Computed values

[r2SCAN + T-matrix and Boltzmann transport] 4H-CSi (#186), Mn incorporated on the C sublattice, 4H, C(k) site, q = +2, 3 unpaired electrons, off-center Mn resembling an interstitial-vacancy pair, phonon-carrier scattering neglected, defect concentration 1×10²⁰ cm⁻³ (remark: this method missed its lab check on dopants that give free carriers; the defect's scattering is probably a little low; leaves out scattering by the defect's spin or reorientation): average phonon-defect scattering rate at 2 THz = 0.84 ns⁻¹, average phonon-defect scattering rate at 3 THz = 9.8 ns⁻¹, average phonon-defect scattering rate at 4 THz = 250 ns⁻¹, average phonon-defect scattering rate at 6 THz = 200 ns⁻¹, average phonon-defect scattering rate at 8 THz = 220 ns⁻¹, average phonon-defect scattering rate at 12 THz = 170 ns⁻¹
[PBEsol (partly with r2SCAN force constants) + T-matrix and Boltzmann transport] monoclinic Ga2O3, scandium at the gallium position (ScGa), oct. Ga site, uncharged, defect conc. 1E20/cm³ (remark: the same calculation in r2SCAN missed its lab check): average phonon-defect scattering rate at 1.5 THz = 0.32 ns⁻¹, average phonon-defect scattering rate at 2 THz = 1.2 ns⁻¹, average phonon-defect scattering rate at 3 THz = 6.7 ns⁻¹, average phonon-defect scattering rate at 4 THz = 13 ns⁻¹, average phonon-defect scattering rate at 6 THz = 16 ns⁻¹
[PBEsol (partly with r2SCAN force constants) + T-matrix and Boltzmann transport] cubic diamond (C), aluminum interstitial (Al(i)), -1 charge state, 1 × 10²⁰ defects per cm³, excluding phonon scattering by free carriers (remark: the same calculation in r2SCAN missed its lab check on dopants that give free carriers; from a small supercell, whose images affect the defect strongly): average phonon-defect scattering rate at 4 THz = 1.2 ns⁻¹, average phonon-defect scattering rate at 6 THz = 8.1 ns⁻¹, average phonon-defect scattering rate at 8 THz = 53 ns⁻¹, average phonon-defect scattering rate at 12 THz = 320 ns⁻¹, average phonon-defect scattering rate at 16 THz = 240 ns⁻¹, average phonon-defect scattering rate at 24 THz = 220 ns⁻¹